RPBE on rescaled rev-vdW-DF2 geometries run on O out-diffusion at the Pd(111) surface, the most weakly bound atom of an adsorbed layer of 10.1 O atoms/nm² (6 per cell), with the others left on the surface, from its most stable site 2.15 to 4.3 Å deep to that up to 2.15 Å deep (remark: not checked against measurements; the saddle leads to a state with another adatom moved) finished: overall barrier (without zero-point energy) = 0.42 eV
HSE06-D3(BJ)//r²SCAN+rVV10 run on monoclinic HfO₂(1̄11) with hydroxyl coverages of 2.3 OH/nm² (terminal) and 2.3 OH/nm² (bridging), reaction O-H* + VO(OiPr)3 → O-VO(OiPr)2* + iPrOH (first ligand exchange), 1.31 nm² cell (remark: r2SCAN+rVV10 missed its lab check on barriers; includes a rearrangement after desorption) finished: overall barrier (largest rise from any state to a later one, desorption included) = 0.52 eV
RPBE on rescaled rev-vdW-DF2 geometries run on outward diffusion of C at the Ni-terminated δ-Ni₂Si(100) surface, axes b < a < c, 1.9 C atoms/nm², from its most stable site 2.15 to 4.3 Å deep to that up to 2.15 Å deep (remark: not checked against measurements; the saddle leads to a state with a displaced host atom) finished: overall barrier (without zero-point energy) = 0.58 eV
rev-vdW-DF2//r²SCAN+rVV10 run on α-cristobalite SiO₂ cut along the (101) plane and hydroxylated to 4.9 Q³ Si–OH groups per nm², etch step (*O)2SiF2 + HCl(g) + NH3(g) → (*O)SiClF2 + *OH + NH3(g) (HCl breaking the Si-O back bond, with NH3 as the proton's relay; once the site has reacted with 1 HF), 1.63 nm² cell (remark: r2SCAN+rVV10 missed its lab check on barriers; a better way to the gas may need less; a higher saddle may lie on the way; a proton is already shared or passed in the adsorbed state; the saddle covers only a later part of the step) finished: overall barrier (largest rise from any state to a later one, desorption included) = 2.03 eV
rev-vdW-DF2//r²SCAN+rVV10 run on β-Si₃N₄(0001) with respective NH₂ and NH surface densities of 6.0 and 6.0 nm⁻², reaction N-Ta(NtBu)(NEt2)2* + N2H4 → N-Ta(NtBu)(NEt2)(NHNH2)* + HNEt2 (co-reactant's ligand exchange; following N-H* + Ta(NtBu)(NEt2)3 → N-Ta(NtBu)(NEt2)2* + HNEt2; the grafted Ta is bonded to one NH of the surface), 1.50 nm² cell (remark: r2SCAN+rVV10 missed its lab check on barriers; a higher saddle may lie on the way; includes a rearrangement after desorption) finished: overall barrier (largest rise from any state to a later one, desorption included) = 0.94 eV
RPBE//r²SCAN+rVV10 run on Si(111), with one H on each top Si atom, etch step (*Si)SiHF2 + H(g) → *Si• + SiH2F2(g) (H• breaking the last Si-Si back bond), 1.15 nm² cell (remark: r2SCAN+rVV10 missed its lab check on barriers; no saddle was found; semilocal DFT tends to lower or remove radicals' barriers) finished: overall barrier (largest rise from any state to a later one, desorption included) = 0.00 eV
RPBE on rescaled rev-vdW-DF2 geometries run on indiffusion of atomic chlorine at the aluminum/rhodium-terminated RhAl(110) surface, 1.3 Cl atoms/nm², from its most stable site on the surface to that 2.15 to 4.3 Å deep (remark: not checked against measurements; the saddle leads to a state with a displaced host atom) finished: overall barrier (without zero-point energy) = 8.18 eV
RPBE on rescaled rev-vdW-DF2 geometries run on F diffusion into the Mo(111) surface, the most weakly bound atom of an adsorbed layer of 5.8 F atoms/nm² (3 per cell), with the others left on the surface, from its most stable site up to 2.15 Å deep to that 2.15 to 4.3 Å deep (remark: not checked against measurements) finished: overall barrier (without zero-point energy) = 0.28 eV
r²SCAN+rVV10 on rescaled rev-vdW-DF2 geometries run on indiffusion of atomic oxygen at the nickel/silicon-terminated NiSi(010) surface, axes b < a < c, 1.7 O atoms/nm², from its most stable site on the surface to that up to 2.15 Å deep (remark: not checked against measurements; a whole plane shifted sideways, so it may depend on the slab's size; a lower route may have been missed) finished: overall barrier (without zero-point energy) = 3.68 eV
rev-vdW-DF2//r²SCAN+rVV10 run on hydroxylated α-Al2O3(0001), with 15.3 bridging OH per nm², reaction O-H* + Al2Cl6 → O-Al2Cl5* + HCl (first ligand exchange), 1.37 nm² cell (remark: r2SCAN+rVV10 missed its lab check on barriers; a barrierless path may exist; a higher saddle may lie on the way; other bonds change too; the path ends above the lowest product, and the step's own rise may be far lower) finished: overall barrier (largest rise from any state to a later one, desorption included) = 1.18 eV
rev-vdW-DF2 run on inward diffusion of O at the W(110) surface, the most weakly bound atom of an adsorbed layer of 5.3 O atoms/nm² (3 per cell), with the others left on the surface, from its most stable site on the surface to that up to 2.15 Å deep (remark: not checked against measurements; the saddle leads to a state with another adatom moved) finished: overall barrier (without zero-point energy) = 4.11 eV, zero-point correction to the barrier = -0.01 eV, rate prefactor (300 °C) = 5.7e+12 s⁻¹
ωB97M-V//r²SCAN+rVV10 run on (100) surface of β-ZrF₄ with one ZrF₄ unit added, ligand transfer F* + Zn(C2H5)2 → C2H5* + ZnF(C2H5), which hands C2H5 to the added Zr atom (originally bonded to 6 F), 1.54 nm² cell (remark: r2SCAN+rVV10 missed its lab check on barriers; a lower path may exist; the product has a lower form) finished: overall barrier (largest rise from any state to a later one, desorption included) = 2.43 eV
BEEF-vdW on rescaled rev-vdW-DF2 geometries run on inward diffusion of N at the Si-terminated (101̄1) facet of the hexagonal phase of MoSi₂, the most weakly bound atom of an adsorbed layer of 5.6 N atoms/nm² (4 per cell), with the others left on the surface, from its most stable site up to 2.15 Å deep to that 2.15 to 4.3 Å deep (remark: not checked against measurements; the layer reconstructs the surface, and other reconstructions may be lower; metastable, as a structure with another adatom moved lies lower; a lower route may have been missed) finished: overall barrier (without zero-point energy) = 2.33 eV
RPBE//r²SCAN+rVV10 run on InF₃ (011̄2), ligand transfer F* + AlH(CH3)2 → H* + AlF(CH3)2, which hands H to a top In atom (originally bonded to 6 F), 1.17 nm² cell (remark: r2SCAN+rVV10 missed its lab check on barriers; no saddle was found; the barrier from the intact adsorbed state is unknown) finished: overall barrier (largest rise from any state to a later one, desorption included) = 0.68 eV
RPBE//r²SCAN+rVV10 run on hydroxylated wurtzite ZnO(10-10), with 3.0 terminal OH, 3.0 bridging OH and 3.0 H2O per nm², etch step *Zn + *OH + HBr(g) → *Zn-Br + H2O(g) (HBr turning OH into H2O), 1.34 nm² cell (remark: not checked against measurements; no saddle was found) finished: overall barrier (largest rise from any state to a later one, desorption included) = 0.05 eV
r²SCAN+rVV10 on rescaled rev-vdW-DF2 geometries run on P diffusion into the Ru(101̄0) surface, 1.4 P atoms/nm², from its most stable site on the surface to that 2.15 to 4.3 Å deep (remark: not checked against measurements; the saddle leads to a state with a displaced host atom) finished: overall barrier (without zero-point energy) = 5.76 eV
RPBE on rescaled rev-vdW-DF2 geometries run on inward diffusion of C at the ferromagnetic Ni(111) surface, 2.1 C atoms/nm², from its most stable site on the surface to that up to 2.15 Å deep (remark: the same calculation in rev-vdW-DF2 missed its lab check) finished: overall barrier (without zero-point energy) = 0.67 eV
HSE06-D3(BJ)//r²SCAN+rVV10 with a ωB97M-V cluster correction run on Ge(110), with one H on each top Ge atom, etch step (*Ge)(*GeH)2Ge• + Cl2(g) → (*Ge)(*GeH)2GeCl + Cl(g) (the dangling bond taking Cl from Cl2), 1.36 nm² cell (remark: r2SCAN+rVV10 missed its lab check on barriers; no saddle was found; other bonds change too; semilocal DFT tends to lower or remove radicals' barriers; the barrier from the intact adsorbed state is unknown) finished: overall barrier (largest rise from any state to a later one, desorption included) = 1.47 eV
rev-vdW-DF2 run on inward diffusion of F at the Ti(0001) surface, 1.9 F atoms/nm², from its most stable site on the surface to that up to 2.15 Å deep (remark: not checked against measurements; magnetic, but relaxed without spin) finished: overall barrier (without zero-point energy) = 2.71 eV, zero-point correction to the barrier = -0.01 eV, rate prefactor (300 °C) = 5e+12 s⁻¹
RPBE//r²SCAN+rVV10 run on GaF₃(011̄2) carrying one additional GaF₃ formula unit, ligand transfer F* + SiCl2(CH3)2 → Cl* + SiFCl(CH3)2, which hands Cl to the added Ga atom (originally bonded to 6 F), 2.01 nm² cell (remark: r2SCAN+rVV10 missed its lab check on barriers; a bond has opened before the start, over an unknown barrier; a higher saddle may lie on the way; a more strongly bound state lies off this path; includes a rearrangement after desorption; the barrier may be largely the molecule's release from another site) finished: overall barrier (largest rise from any state to a later one, desorption included) = 1.38 eV
RPBE on rescaled rev-vdW-DF2 geometries run on outward diffusion of N at the Si-terminated TaSi2(10-12) surface, the most weakly bound atom of an adsorbed layer of 4.9 N atoms/nm² (5 per cell), with the others left on the surface, from its most stable site up to 2.15 Å deep to that on the surface (remark: not checked against measurements) finished: overall barrier (without zero-point energy) = 0.40 eV
r²SCAN+rVV10 on rescaled rev-vdW-DF2 geometries run on O migration toward the Si/Ti-terminated (210) face of TiSi from just beneath it, axes b < c < a, 1.0 O atoms/nm², from its most stable site 2.15 to 4.3 Å deep to that up to 2.15 Å deep (remark: not checked against measurements) finished: overall barrier (without zero-point energy) = 0.31 eV
r²SCAN+rVV10 run on 4H-SiC(0001), with one OH on each top Si atom, reaction O-H* + SiH3(NiPr2) → O-SiH3* + HNiPr2 (first ligand exchange), 0.98 nm² cell (remark: this method missed its lab check on barriers; a higher saddle may lie on the way; a lower path may exist; includes a rearrangement after desorption; on the hexagonally stacked one of this polytype's two terraces) finished: overall barrier (largest rise from any state to a later one, desorption included) = 0.62 eV
r²SCAN+rVV10 run on amorphous-phase AlOF, ligand transfer F* + SiBr4 → Br* + SiFBr3, which hands Br to a top Al atom (originally bonded to 4 F and 2 O), 1.39 nm² cell (remark: this method missed its lab check on barriers; a lower path may exist; includes a rearrangement after desorption; one site of one small amorphous model; the barrier may be largely the molecule's release from another site; the starting site has a lower form) finished: overall barrier (largest rise from any state to a later one, desorption included) = 1.34 eV